Calculated properties

When Ba2CuTaO6 [Fm-3m] is calculated with r2SCAN, the O NQR frequency ν_NQR (highest line) is 1.46 MHz.

When Sr2CaTeO6 [Fm-3m] is calculated with r2SCAN, the O NQR frequency ν_NQR (highest line) is 1.56 MHz.

We ran r2SCAN on Pb2MgTeO6 [Fm-3m] and found that its O NQR frequency ν_NQR (highest line) is 1.78 MHz.

We ran r2SCAN on barium erbium niobate [Fm-3m] and found that its O NQR frequency ν_NQR (highest line) is 0.195 MHz.

We ran r2SCAN on LiSr4B3N6 [Im-3m] and found that its N NQR frequency ν_NQR (highest line) is 0.217 MHz.

When double perovskite LiSr2ReO6 [Fm-3m] is calculated with r2SCAN, the O NQR frequency ν_NQR (highest line) is 0.041 MHz.

We ran r2SCAN+U on quadruple perovskite SmCu3Mn4O12 and found that its O NQR frequency ν_NQR (highest line) is 1.37 MHz.

When TiTaMoRu [P4mm] is calculated with r2SCAN, the Ru NQR frequency ν_NQR (highest line) is 18.7 MHz.

We ran r2SCAN on K2YNpO6 [Fm-3m] and found that its O NQR frequency ν_NQR (highest line) is 0.567 MHz.

We ran r2SCAN on Ba2MgReO6 [Fm-3m] and found that its O NQR frequency ν_NQR (highest line) is 0.578 MHz.

When CaRh4As12 [Im-3] is calculated with r2SCAN, the As NQR frequency ν_NQR (highest line) is 45.0 MHz.

We ran r2SCAN on RbMgVO4 [F-43m] and found that its O NQR frequency ν_NQR (highest line) is 0.353 MHz.